{"formula": "Zn2La3N3P2", "sg": "I4/mmm, #139", "xc": "vdW-DF2", "density of states N(E) averaged over approximately E_F ± 0.2 eV [states/eV per atom]": 0.435}
{"formula": "RuCe2LiO6", "sg": "C2/m, #12", "xc": "DFT (PBEsol)", "density of states N(E) averaged over approximately E_F ± 0.2 eV [states/eV per atom]": 0.522, "DOS spin polarization near E_F [%]": -84.31, "maximum local spin moment [Bohr magnetons]": 0.814}
{"formula": "CoTi2", "sg": "I4/mcm, #140", "xc": "HSE06 hybrid DFT", "density of states N(E) averaged over approximately E_F ± 0.2 eV [states/eV per atom]": 0.728}
{"formula": "Pb2Cr3As2O2", "sg": "I-4m2", "case": "-1% biaxial strain in the (001) plane", "xc": "DFT (PBEsol)", "density of states N(E) averaged over approximately E_F ± 0.2 eV [states/eV per atom]": 0.605, "DOS spin polarization near E_F [%]": 53.38, "maximum local spin moment [Bohr magnetons]": 2.663, "strain energy [meV/atom]": 0.768, "mean biaxial stress (tension positive) [GPa]": -0.686}
{"formula": "ZnHgSeTe", "sg": "Pmn21, #31", "case": "uniaxial [100] strain of +1%", "xc": "MS-B86bl", "density of states N(E) averaged over approximately E_F ± 0.2 eV [states/eV per atom]": 0.021}
{"formula": "W2B", "sg": "I4/mcm", "case": "-2.25% uniaxial strain along [001]", "xc": "DFT (PBEsol)", "density of states N(E) averaged over approximately E_F ± 0.2 eV [states/eV per atom]": 0.590, "strain energy [meV/atom]": 8.159, "uniaxial stress (tension positive) [GPa]": -9.492}
{"formula": "Mn2SeTe", "sg": "Pmmn", "case": "+3% biaxial strain in the (001) plane", "xc": "r2SCAN meta-GGA", "remark": "not the ground state", "density of states N(E) averaged over approximately E_F ± 0.2 eV [states/eV per atom]": 0.102, "DOS spin polarization near E_F [%]": 75.72, "maximum local spin moment [Bohr magnetons]": 4.525, "strain energy [meV/atom]": 13.97, "mean biaxial stress (tension positive) [GPa]": 3.240}
{"formula": "Al6MoNb", "sg": "P4/mmm, #123", "case": "uniaxial [001] strain of -4.5%", "xc": "r2SCAN+SOC", "density of states N(E) averaged over approximately E_F ± 0.2 eV [states/eV per atom]": 0.427, "strain energy [meV/atom]": 24.91, "uniaxial stress (tension positive) [GPa]": -11.99}
{"formula": "SnHgCu2S2Te2", "sg": "C2, #5", "xc": "r2SCAN meta-GGA", "density of states N(E) averaged over approximately E_F ± 0.2 eV [states/eV per atom]": 0.034}
{"formula": "titanium", "sg": "Fm-3m, #225", "xc": "DFT-LDA", "density of states N(E) averaged over approximately E_F ± 0.2 eV [states/eV per atom]": 1.580, "⟨v_F⟩ [10⁵ m/s]": 3.784}
{"formula": "WVGe4", "sg": "C2/m, #12", "case": "-0.8% biaxial strain parallel to (100)", "xc": "SCAN", "density of states N(E) averaged over approximately E_F ± 0.2 eV [states/eV per atom]": 0.364}
{"formula": "GaIr4La2Ge3", "sg": "P-4m2, #115", "xc": "TASK", "density of states N(E) averaged over approximately E_F ± 0.2 eV [states/eV per atom]": 0.542}
{"formula": "TiSiGe", "sg": "Amm2, #38", "xc": "r2SCAN meta-GGA", "density of states N(E) averaged over approximately E_F ± 0.2 eV [states/eV per atom]": 0.249}
{"formula": "Ir2YSi2", "sg": "P4/nmm, #129", "xc": "vdW-DF-C09", "density of states N(E) averaged over approximately E_F ± 0.2 eV [states/eV per atom]": 0.505}
{"formula": "Sc6Sn2S", "sg": "P-3m1", "xc": "HSE06 hybrid DFT", "remark": "doubtful: the average over energy may be far from the value at the Fermi level itself, and can even change the other way", "density of states N(E) averaged over approximately E_F ± 0.2 eV [states/eV per atom]": 0.572}
{"formula": "MoNiCu2O6", "sg": "R3, #146", "case": "cell parameters taken from Mn2NiMoO6", "xc": "EV93", "density of states N(E) averaged over approximately E_F ± 0.2 eV [states/eV per atom]": 0.732, "DOS spin polarization near E_F [%]": 9.43, "maximum local spin moment [Bohr magnetons]": 1.411}
{"formula": "Hf5C4N", "sg": "Immm, #71", "xc": "r2SCAN meta-GGA", "density of states N(E) averaged over approximately E_F ± 0.2 eV [states/eV per atom]": 0.133, "VRH shear modulus G [GPa]": 206.1, "Hill-averaged Young's modulus [GPa]": 486.3, "Poisson's ratio (Hill)": 0.179, "longitudinal wave speed c_L in a polycrystal [km s⁻¹]": 6.406, "transverse wave speed c_T in a polycrystalline solid [km s⁻¹]": 4.004}
{"formula": "NbGe2O6", "sg": "P-31m", "xc": "TPSS", "density of states N(E) averaged over approximately E_F ± 0.2 eV [states/eV per atom]": 0.370}
{"formula": "W2NiCoP4", "sg": "P-3m1, #164", "case": "at a pressure of 4.5 GPa", "xc": "DFT (PBEsol)", "density of states N(E) averaged over approximately E_F ± 0.2 eV [states/eV per atom]": 0.310}
{"formula": "MoHf2Se6", "sg": "C2/m, #12", "xc": "HSE06 hybrid DFT", "density of states N(E) averaged over approximately E_F ± 0.2 eV [states/eV per atom]": 0.117, "DOS spin polarization near E_F [%]": 88.19, "maximum local spin moment [Bohr magnetons]": 1.791}
{"formula": "NbSnS2Se2", "sg": "P-3m1", "xc": "LDA+SOC", "density of states N(E) averaged over approximately E_F ± 0.2 eV [states/eV per atom]": 0.410}
{"formula": "AlZn2Ba", "sg": "Cmcm, #63", "xc": "DFT (PBEsol)", "density of states N(E) averaged over approximately E_F ± 0.2 eV [states/eV per atom]": 0.523}
{"formula": "HfTi4N5", "sg": "Immm", "case": "+1% uniaxial strain along [010]", "xc": "r2SCAN meta-GGA", "density of states N(E) averaged over approximately E_F ± 0.2 eV [states/eV per atom]": 0.402, "strain energy [meV/atom]": 1.677, "uniaxial stress (tension positive) [GPa]": 5.210}
{"formula": "RhSn2", "sg": "I4/mcm", "case": "-1% biaxial strain in the (001) plane", "xc": "MGGAC", "density of states N(E) averaged over approximately E_F ± 0.2 eV [states/eV per atom]": 0.379}
{"formula": "Ni4Co2FeMn", "sg": "Pmm2, #25", "case": "-1.5% biaxial strain parallel to (001)", "xc": "r2SCAN meta-GGA", "density of states N(E) averaged over approximately E_F ± 0.2 eV [states/eV per atom]": 0.579, "DOS spin polarization near E_F [%]": -50.00, "maximum local spin moment [Bohr magnetons]": 3.600, "strain energy [meV/atom]": 1.183, "mean biaxial stress (tension positive) [GPa]": -2.443}
{"formula": "Ca2WInO6", "sg": "Fm-3m", "case": "at 2 GPa", "xc": "r2SCAN meta-GGA", "remark": "doubtful: the average over energy may be far from the value at the Fermi level itself, and can even change the other way", "density of states N(E) averaged over approximately E_F ± 0.2 eV [states/eV per atom]": 0.723}
{"formula": "TiTe3", "sg": "P4/mmm", "case": "-2% biaxial strain in the (110) plane", "xc": "DFT (PBEsol)", "density of states N(E) averaged over approximately E_F ± 0.2 eV [states/eV per atom]": 0.931, "⟨v_F⟩ [10⁵ m/s]": 4.407, "DOS spin polarization near E_F [%]": 57.01, "maximum local spin moment [Bohr magnetons]": 1.487, "strain energy [meV/atom]": 10.20, "mean biaxial stress (tension positive) [GPa]": -2.962}
{"formula": "GaCo2PtSc4", "sg": "R-3m, #166", "xc": "TM", "density of states N(E) averaged over approximately E_F ± 0.2 eV [states/eV per atom]": 0.415, "DOS spin polarization near E_F [%]": 23.30, "maximum local spin moment [Bohr magnetons]": 1.290}
{"formula": "Al2NiPd6", "sg": "Fmmm, #69", "xc": "r2SCAN meta-GGA", "density of states N(E) averaged over approximately E_F ± 0.2 eV [states/eV per atom]": 0.565}
{"formula": "InAu", "sg": "Pnma, #62", "case": "uniaxial [100] strain of +1.2%", "xc": "r2SCAN meta-GGA", "density of states N(E) averaged over approximately E_F ± 0.2 eV [states/eV per atom]": 0.282, "strain energy [meV/atom]": 0.628, "uniaxial stress (tension positive) [GPa]": 0.690}
{"formula": "BaGdGe2", "sg": "Cmcm", "xc": "DFT (PBEsol)", "density of states N(E) averaged over approximately E_F ± 0.2 eV [states/eV per atom]": 0.681, "DOS spin polarization near E_F [%]": 4.79, "maximum local spin moment [Bohr magnetons]": 7.036}
{"formula": "AlAs2GaN4", "sg": "I-4, #82", "case": "cell parameters taken from AlIn2GaN4", "xc": "r2SCAN meta-GGA", "density of states N(E) averaged over approximately E_F ± 0.2 eV [states/eV per atom]": 0.213}